{"compound": "a free-standing (110) film of 6 cation layers cut from tetragonal (P42/nmc) Hf0.5Zr0.5O2", "system": "indexed on a 3.6 × 3.6 × 5.2 Å cell, Hf and Zr in alternate planes, with 1 × (3 O replaced by 2 N) on each face per 26 Å² cell", "method": "r2SCAN+rVV10", "remark": "not checked against measurements; it may have no barrier to the lower form; only metastable", "mean bond length of N bound to 4 cations inside the film [Å]": 2.05, "mean Bader partial charge of 4-fold cation-coordinated N in the film interior [e]": -1.59}